First-principles data

Within r²SCAN+U, LaFeO2 (R-3m) is found to have a volume of 18 Å3/atom.
Within r²SCAN, Co2Sb5Te (C2/m) is found to have a magnetization M of 0.1 μB per atom.